Computed values

When $\mathrm{Ta_{i}}$ in tetragonal rutile SnO$_2$ is calculated with HSE (remark: a lower state may be missing; spin-orbit coupling matters here, and is left out; less sure for a partly filled d or f shell; an unsure finite-size correction; the host's gap may be too narrow; this method missed its lab check), the (+5/+3) defect level above the top of the valence band is 2.23 eV and the (+5/+3) defect level below the bottom of the conduction band is 0.63 eV.
When Cu on B's site in BN [F-43m] (in its lowest form at each charge) is calculated with HSE (remark: not checked against measurements), the (−1/−2) defect level above the top of the valence band is 3.77 eV, the d(E$_T$ − E$_V$)/dp, -1/-2 level is 5 meV/GPa and the shift per unit pressure of the (-1/-2) trap depth measured from the conduction band edge, E$_C$ − E$_T$ is -1 meV/GPa.
When O_Se adjacent to V_Se in the same Se plane, free-standing 2H-MoSe$_2$ single layer is calculated with HSE (remark: such values missed their lab check), the (+1/0) defect level above the top of the valence band is -0.15 eV, the (+1/0) defect level below the bottom of the conduction band is 2.13 eV, the absolute (+1/0) transition level (vacuum level = 0) is -5.87 eV, the (0/−1) defect level above the top of the valence band is 1.40 eV, the (0/−1) defect level below the bottom of the conduction band is 0.58 eV and the absolute (0/-1) transition level (vacuum level = 0) is -4.33 eV.
We ran HSE on $\mathrm{Mo_{Hf}}$ in monoclinic HfO$_2$ [No. 14] (lowest-energy structure taken separately for each charge) (remark: not checked against measurements) and found that its (0/−1) defect level above the top of the valence band is 3.95 eV, its d(E$_T$ − E$_V$)/dp, 0/-1 level is 35 meV/GPa and its shift per unit pressure of the (0/-1) trap depth measured from the conduction band edge, E$_C$ − E$_T$ is -34 meV/GPa.
When Re on Mo's site beside O on S's site in free-standing monolayer 2H-MoS2 is calculated with r²SCAN+rVV10 (remark: such values missed their lab check), the (+1/0) defect level above the top of the valence band is 1.20 eV, the (+1/0) defect level below the bottom of the conduction band is 0.57 eV and the absolute (+1/0) transition level (vacuum level = 0) is -4.96 eV.
When Cl on Se's site in wurtzite CdSe [P63mc] is calculated with DD-RSH-CAM + a hydrogenic model with r²SCAN's band mass (remark: spin-orbit coupling matters here, and is left out; this method missed its lab check), the (+1/0) defect level above the top of the valence band is 2.09 eV and the (+1/0) defect level below the bottom of the conduction band is 0.02 eV.
We ran r²SCAN+rVV10+SOC on interstitial H inside the layer in free-standing monolayer 2H-WS2 (remark: the same atoms are lower as another defect; such values missed their lab check) and found that its (+1/0) defect level above the top of the valence band is 1.11 eV, its (+1/0) defect level below the bottom of the conduction band is 0.60 eV and its absolute (+1/0) transition level (vacuum level = 0) is -4.62 eV.
When $\mathrm{S_{Si}}$ in 4H-SiC (Si_k site, net magnetic moment 1 μB when the charge is +1 and 0 μB when it is 0) is calculated with r²SCAN (remark: the same atoms are lower as another defect; this method missed its lab check), the (+1/0) defect level above the top of the valence band is 1.85 eV and the (+1/0) defect level below the bottom of the conduction band is 0.76 eV. In the lab, SiC (4H, P63mc) shows a defect level below the conduction band of 410 meV (for S, donor, cubic site (assignment uncertain), Hall effect).
We ran HSE on a vacancy of Zr in free-standing monolayer ZrNCl (β) (remark: such values missed their lab check) and found that its (+2/+1) defect level above the top of the valence band is 0.60 eV, its (+2/+1) defect level below the bottom of the conduction band is 2.29 eV, its absolute (+2/+1) transition level (vacuum level = 0) is -6.82 eV, its (+1/0) defect level above the top of the valence band is 1.02 eV, its (+1/0) defect level below the bottom of the conduction band is 1.87 eV and its absolute (+1/0) transition level (vacuum level = 0) is -6.41 eV.
When $\mathrm{Mg_{Hf}}$ in ordered Hf$_{0.5}$Zr$_{0.5}$O$_2$ [No. 7] (ordered alloy, ground-state structure in each charge state) is calculated with HSE (remark: not checked against measurements), the (−1/−2) defect level above the top of the valence band is 1.09 eV, the d(E$_T$ − E$_V$)/dp, -1/-2 level is 6 meV/GPa and the shift per unit pressure of the (-1/-2) trap depth measured from the conduction band edge, E$_C$ − E$_T$ is 5 meV/GPa.
We ran HSE on O_i in amorphous InGaZnO$_4$ (site giving a peroxo group in the 0 state, bound through one O to two Ga at 1.95 and 2.16 Å and through the other to Zn at 1.99 Å and Ga at 2.03 Å) (remark: a learned potential made the glass; not checked against measurements, and a related check on crystals missed; one site in one model; includes a lasting rearrangement of the glass) and found that its (0/−2) defect level above the top of the valence band is 2.12 eV.
We ran r²SCAN+rVV10 on Cr_Hf in free-standing monolayer 1T-HfS$_2$ (remark: the carrier is lower when delocalised; such values missed their lab check) and found that its (+1/−1) defect level above the top of the valence band is -0.14 eV, its (+1/−1) defect level below the bottom of the conduction band is 1.77 eV and its absolute (+1/-1) transition level (vacuum level = 0) is -6.85 eV.
We ran rev-vdW-DF2 on a vacancy of S beside a vacancy of S in the same plane in free-standing monolayer 1T-PtS2 (remark: such values missed their lab check) and found that its (+1/0) defect level above the top of the valence band is 0.21 eV, its (+1/0) defect level below the bottom of the conduction band is 1.55 eV, its absolute (+1/0) transition level (vacuum level = 0) is -6.36 eV, its (0/−1) defect level above the top of the valence band is 1.73 eV, its (0/−1) defect level below the bottom of the conduction band is 0.03 eV and its absolute (0/-1) transition level (vacuum level = 0) is -4.84 eV.
When $\mathrm{Br_{O}}$ in quartz (SiO$_2$) [No. 154] (spin state with total moment 1 μB for defect charge 0 and 0 μB for defect charge -1) is calculated with r²SCAN (remark: this method missed its lab check), the (0/−1) defect level above the top of the valence band is 4.91 eV and the (0/−1) defect level below the bottom of the conduction band is 1.70 eV.
We ran HSE on $\mathrm{Ag_{Ga}}$ in wurtzite GaN (spin state with total moment 3 μB for defect charge +1 and 2 μB for defect charge 0) and found that its (+1/0) defect level above the top of the valence band is 0.67 eV and its (+1/0) defect level below the bottom of the conduction band is 2.55 eV.
We ran r²SCAN with HSE06 band edges on $\mathrm{Fe_{i}}$ in B3 AlP (remark: a lower state may be missing; less sure for a partly filled d or f shell) and found that its (+2/+1) defect level above the top of the valence band is 0.62 eV, its (+2/+1) defect level below the bottom of the conduction band is 1.67 eV, its (+1/0) defect level above the top of the valence band is 1.69 eV and its (+1/0) defect level below the bottom of the conduction band is 0.59 eV.
We ran dielectric-dependent range-separated hybrid r²SCAN on substitutional Pd on the Te site in freestanding 2H-MoTe$_2$ monolayer (remark: a charge is only barely stable; such values missed their lab check) and found that its (+1/0) defect level above the top of the valence band is 0.08 eV, its (+1/0) defect level below the bottom of the conduction band is 1.82 eV and its absolute (+1/0) transition level (vacuum level = 0) is -5.32 eV.
When aluminum interstitial in amorphous Si$_2$N$_2$O (lowest-energy site per supercell, averaged over supercells) is calculated with r²SCAN (remark: not checked against measurements; a learned potential made the glass; the guest binds to a flaw of the glass in some cells; a charge between them is left out, as it didn't stay on the guest), the (+3/+1) defect level above the top of the valence band is 0.51 eV.
When interstitial S inside the layer in free-standing monolayer WSSe (Janus 2H) is calculated with HSE (remark: the same atoms are lower as another defect; such values missed their lab check), the (+2/+1) defect level above the top of the valence band is -0.42 eV, the (+2/+1) defect level below the bottom of the conduction band is 2.66 eV, the absolute (+2/+1) transition level (vacuum level = 0) is -6.23 eV, the (+1/0) defect level above the top of the valence band is 0.40 eV, the (+1/0) defect level below the bottom of the conduction band is 1.84 eV and the absolute (+1/0) transition level (vacuum level = 0) is -5.42 eV.
When $\mathrm{Li_{Ga}}$ in β-Ga$_2$O$_3$ [No. 12] (lowest-energy structure taken separately for each charge) is calculated with DD-r²SCAN (remark: its two charges lie on unlike sites or axes; not checked against measurements), the (−1/−2) defect level above the top of the valence band is 2.43 eV, the d(E$_T$ − E$_V$)/dp, -1/-2 level is 11 meV/GPa and the shift per unit pressure of the (-1/-2) trap depth measured from the conduction band edge, E$_C$ − E$_T$ is 34 meV/GPa.
When copper interstitial in amorphous GeSe$_2$ (lowest-energy site per supercell, averaged over supercells) is calculated with DD-PBE0 on r²SCAN geometries (remark: not checked against measurements; a learned potential made the glass; the guest binds to a flaw of the glass in some cells; a charge between them is left out, as it didn't stay on the guest), the (+1/−1) defect level above the top of the valence band is 1.00 eV.
We ran r²SCAN+rVV10 on r²SCAN geometries on an interstitial Mo atom in a-SiC:H with 42% H (lowest-energy site per supercell, averaged over supercells) (remark: not checked against measurements; the glass is a bond-switching model; inside a band) and found that its (+2/+1) defect level above the top of the valence band is -0.02 eV.
When $\mathrm{Ca_{Zr}}$ in monoclinic ZrO$_2$ [No. 14] (lowest-energy structure taken separately for each charge) is calculated with DD-r²SCAN (remark: a doubtful state; not checked against measurements), the (0/−2) defect level above the top of the valence band is 1.58 eV, the d(E$_T$ − E$_V$)/dp, 0/-2 level is 13 meV/GPa and the shift per unit pressure of the (0/-2) trap depth measured from the conduction band edge, E$_C$ − E$_T$ is -11 meV/GPa.
We ran DD-RSH-CAM on $\mathrm{Gd_{Si}}$ in ZrSiO$_4$ [No. 141] (remark: a charge may not be stable; this method missed its lab check; 4f levels left out) and found that its (+1/0) defect level above the top of the valence band is 2.71 eV, its (+1/0) defect level below the bottom of the conduction band is 5.27 eV, its (0/−1) defect level above the top of the valence band is 2.72 eV and its (0/−1) defect level below the bottom of the conduction band is 5.26 eV.